Crystal, Space group, Functional, Cell volume per atom [Å³ per atom]
ordered Mo0.5W0.5SeTe, P3m1, rVV10, 23.9